First-principles data

MS2 run on Ti3Sn (space group Pm-3m), +3.38% shear strain between [110] and [001] finished: DOS near E_F (about ±0.2 eV) = 1.297 states/eV per atom, strain-induced change in total energy = 6.819 meV atom⁻¹, τ = 3.342 GPa
LAK run on Ir7Ni (space group I4/mmm), keeping the NiCu7 lattice finished: DOS near E_F (about ±0.2 eV) = 0.826 states/eV per atom
MS-PBEl run on Co4CuIn (space group F-43m) finished: DOS near E_F (about ±0.2 eV) = 0.986 states/eV per atom, near-E_F spin polarization = -61.83 %, largest local magnetic moment (spin contribution) = 1.726 μ_B
TM run on In2S2Te (space group Immm), keeping the Sc2S2Te lattice finished: DOS near E_F (about ±0.2 eV) = 0.172 states/eV per atom
GGA-PBEsol run on AuNb3 (space group P4/nmm), keeping the Nb3Cu lattice finished: DOS near E_F (about ±0.2 eV) = 0.802 states/eV per atom
HSE06 hybrid DFT run on Al7Ti (space group Fm-3m), +1% isotropic strain within the (001) plane finished: DOS near E_F (about ±0.2 eV) = 0.543 states/eV per atom, strain-induced change in total energy = 0.217 meV atom⁻¹, average in-plane normal stress (+ tensile, − compressive) = 0.827 GPa
optB88-vdW run on Ni2S (space group Cmcm) finished: DOS near E_F (about ±0.2 eV) = 0.993 states/eV per atom
MS-PBEl run on AgLi2Sb (space group Amm2) finished: DOS near E_F (about ±0.2 eV) = 0.331 states/eV per atom, average Fermi velocity = 3.682 10⁵ m/s
DFT-LDA run on BiNaSn (space group P63mc) finished: DOS near E_F (about ±0.2 eV) = 0.136 states/eV per atom
HSEsol run on MoNi3 (space group Pmmn), +0.8% biaxial strain in the (001) plane finished: DOS near E_F (about ±0.2 eV) = 0.447 states/eV per atom, strain-induced change in total energy = 1.906 meV atom⁻¹, average in-plane normal stress (+ tensile, − compressive) = 3.664 GPa
BEEF-vdW run on Ag3Sn4 (space group P-3m1) (remark: doubtful: the average over energy may be far from the value at the Fermi level itself, and can even change the other way) finished: DOS near E_F (about ±0.2 eV) = 0.416 states/eV per atom
r2SCAN+SOC run on Fe5Pb (space group P4/mmm) finished: DOS near E_F (about ±0.2 eV) = 0.732 states/eV per atom, largest local magnetic moment (spin contribution) = 2.889 μ_B, maximum on-site orbital magnetic moment (absolute value) = 0.073 μ_B
MS-B86bl run on Co5Pt4 (space group I4/mmm) finished: DOS near E_F (about ±0.2 eV) = 0.821 states/eV per atom, near-E_F spin polarization = -62.01 %, largest local magnetic moment (spin contribution) = 2.074 μ_B
r2SCAN meta-GGA run on YPd4Cu2Al (space group R-3m) finished: DOS near E_F (about ±0.2 eV) = 0.396 states/eV per atom
GGA-PBEsol run on GaHgSe2 (space group I4/mcm), pressure: 2 GPa finished: DOS near E_F (about ±0.2 eV) = 0.406 states/eV per atom
GGA-PBEsol run on CrMoRu6 (space group P-6m2), +3% [11-20] uniaxial strain finished: DOS near E_F (about ±0.2 eV) = 1.080 states/eV per atom, strain-induced change in total energy = 15.51 meV atom⁻¹, σ (uniaxial, tension positive) = 11.63 GPa
DFT-LDA run on Al3Mn4Ti2 (space group P-3m1) finished: DOS near E_F (about ±0.2 eV) = 0.637 states/eV per atom, near-E_F spin polarization = -80.11 %, largest local magnetic moment (spin contribution) = 1.319 μ_B, MAE per atom (> 0 for easy axis) = 0.026 meV atom⁻¹, MAE density (easy axis if positive) = 0.323 MJ/m³, orbital moment m_orb of the most strongly magnetic element = 0.037 μ_B
GGA-PBEsol run on Zr2WSi2 (space group P4/mbm), +1.6% biaxial strain in the (001) plane finished: DOS near E_F (about ±0.2 eV) = 0.332 states/eV per atom, strain-induced change in total energy = 8.919 meV atom⁻¹, average in-plane normal stress (+ tensile, − compressive) = 5.402 GPa
rev-vdW-DF2 run on HfSTe (space group Aem2), shear strain of +2.25% between the [001] and [010] directions finished: DOS near E_F (about ±0.2 eV) = 0.253 states/eV per atom, strain-induced change in total energy = 1.721 meV atom⁻¹, τ = 0.867 GPa
DFT-LDA run on V3Se2Te4 (space group P3m1), no spin finished: DOS near E_F (about ±0.2 eV) = 1.214 states/eV per atom
r2SCAN meta-GGA run on InBi (space group P4/nmm), +1.6% biaxial strain in the (110) plane (remark: doubtful: the k-mesh, or the interpolation on it, may be too coarse) finished: DOS near E_F (about ±0.2 eV) = 0.236 states/eV per atom, average Fermi velocity = 5.800 10⁵ m/s
DFT-LDA run on EuFSbZn (space group P4/nmm) finished: DOS near E_F (about ±0.2 eV) = 2.041 states/eV per atom, near-E_F spin polarization = 98.68 %, largest local magnetic moment (spin contribution) = 6.783 μ_B
GGA-PBEsol run on CrMn2S6Si (space group R3), keeping the Mn2CrGeS6 lattice finished: DOS near E_F (about ±0.2 eV) = 0.493 states/eV per atom, near-E_F spin polarization = -88.83 %, largest local magnetic moment (spin contribution) = 2.473 μ_B
GGA-PBEsol run on HfS6TaZr (space group P3m1) finished: DOS near E_F (about ±0.2 eV) = 0.280 states/eV per atom
LAK run on Zr6PdBi2 (space group P-62m) finished: DOS near E_F (about ±0.2 eV) = 0.603 states/eV per atom
MS-PBEl run on RhTi2 (space group I4/mmm) finished: DOS near E_F (about ±0.2 eV) = 0.431 states/eV per atom, average Fermi velocity = 4.268 10⁵ m/s
SCAN+rVV10 run on PtLi8 (space group I4/mmm), -1.2% biaxial strain in the (001) plane finished: DOS near E_F (about ±0.2 eV) = 0.384 states/eV per atom
r2SCAN meta-GGA run on As2W (space group C2/m) finished: DOS near E_F (about ±0.2 eV) = 0.360 states/eV per atom
GGA-PBEsol run on AlCu3Nb (space group Cmcm), +1.5% uniaxial deformation along [001], cell otherwise fixed finished: DOS near E_F (about ±0.2 eV) = 0.468 states/eV per atom, strain-induced change in total energy = 2.493 meV atom⁻¹, σ (uniaxial, tension positive) = 3.906 GPa
GGA-PBEsol run on Bi3Cu2PPb2 (space group C2) finished: DOS near E_F (about ±0.2 eV) = 0.297 states/eV per atom
GGA-PBEsol run on BDyPRu2 (space group Cmcm) finished: DOS near E_F (about ±0.2 eV) = 1.661 states/eV per atom, near-E_F spin polarization = -70.86 %, largest local magnetic moment (spin contribution) = 4.762 μ_B
r2SCAN meta-GGA run on MgIrRhAl (space group F-43m), +3% biaxial strain in the (001) plane finished: DOS near E_F (about ±0.2 eV) = 0.260 states/eV per atom, average Fermi velocity = 9.448 10⁵ m/s, strain-induced change in total energy = 26.73 meV atom⁻¹, average in-plane normal stress (+ tensile, − compressive) = 9.994 GPa